DFT results

At the r²SCAN level, BaSr2Ca3Mg6 (C2/m) shows a K0 of 22 GPa.
At the r²SCAN level, Cs2KIn2I5 (C2/m, No. 12) shows a K0 of 11 GPa.